First-principles data

formula, space group, method, density of states within about 0.2 eV of the Fermi level [states/eV per atom], spin polarisation near the Fermi level [%], largest spin moment on one atom [μB]
W2VS5Te, P3m1, r2SCAN+D3(BJ), 0.170, -60.54, 0.945